loss of one H atom from adsorbed CH3NHCHCH to the Co/Si-terminated CoSi(100) surface, leaving CH3NCHCH* and H* | harmonic transition-state theory on rev-vdW-DF2 (remark: this method missed its lab check on barriers) | 200 °C forward rate constant, log10(k/s⁻¹): 5.8 | 300 °C forward rate constant, log10(k/s⁻¹): 7.0 | 400 °C forward rate constant, log10(k/s⁻¹): 7.8 | log10 of the reverse rate coefficient in s⁻¹ per surface site at 300 °C, for unit coverages of the reacting species: 6.4
monolayer In2S3 in the α-In2Se3 structure, at +2% biaxial strain, in a form that is polar, but stacked as AbBaC, on the polar form's lattice | LDA (remark: not checked against measurements) | energy relative to the polar form: 5.42 meV per 5-atom cell
a 2-atom Ru cluster on Ge(100)-(2×1), with one H on each dimer atom, lowest form found, including any reaction with the surface | HSE06+D3(BJ)//r2SCAN+rVV10 (remark: the same calculation in r2SCAN+rVV10 missed its lab check; may include a change of the surface itself; it reacts with the surface, and a lower structure may well be missing; the program warned about an electronic state) | per-atom dissociation energy of the supported cluster into isolated adatoms: 0.50 eV | energy released per atom on forming the adsorbed cluster from free gas-phase atoms (positive if exothermic): 4.07 eV
Si2H6 on the (0001) surface of ruthenium precovered with 11.8 silicon atoms per nm², cell cross-section 1.02 nm^2 | r2SCAN+rVV10//rev-vdW-DF2 (remark: the same calculation in rev-vdW-DF2 missed its lab check on clean surfaces; the layer has a lower arrangement that the search missed) | adsorbate binding energy (negative = attractive): -0.39 eV
clean (110) surface of RuAl, F atom (bonded to Ta, and to Al of the surface) of intact adsorbed TaF5, at a coverage of 1.00/nm² | r2SCAN ΔSCF on r2SCAN+rVV10 geometries (remark: not checked against measurements) | ΔE_B(F 1s) vs. TaF5(g) (F bound to Ta, 1.84 Å from its heavy neighbor) after adding the work function Φ of the adsorbate-free surface: -3.99 eV | initial-state part of the F 1s shift (relative to F bonded to Ta in gaseous TaF5, 1.84 Å from its heavy neighbour, after adding the adsorbate-free surface's work function): -1.24 eV | final-state (screening) part of the F 1s shift (relative to F bonded to Ta in gaseous TaF5, 1.84 Å from its heavy neighbour, after adding the adsorbate-free surface's work function): -2.75 eV
H2O2-induced Ge–N bond breaking without O–O dissociation at an oxidized germanium nitride surface in water (cluster model: Ge(OH)3-NH2), 3 added explicit waters, c(etchant) = 1 mol/L, associative path instead of the lowest path located | ωB97M-V/C-PCM//B3LYP-D4 (remark: this method missed its lab check) | overall free-energy barrier ΔG‡ (25 °C, largest climb from the reactants or any earlier minimum): 52.3 kJ/mol
amorphous gallium zinc oxide with an atomic Ga:Zn ratio of 1:2, O atom (bonded to 4 Zn at 1.91 to 2.07 Å), quenched sample no. 1, free of defects | LAK on r2SCAN geometries (remark: such values missed their lab check; a learned potential made the glass) | ¹⁷O NMR quadrupolar coupling parameter C_Q: 2.08 MHz
the gas-phase dissociation SiF2(SH) → SiF(SH) + F | B2GP-PLYP-D3(BJ)//ωB97X-D3(BJ) (remark: not checked against measurements) | D_0: 4.64 eV